Computed values

compound  symmetry  case  functional  ΔE_sub [eV]
BaPdZn2  R3m  Ga substituting for Zn (site 2 of 2), 1 in 16  PBEsol  -0.29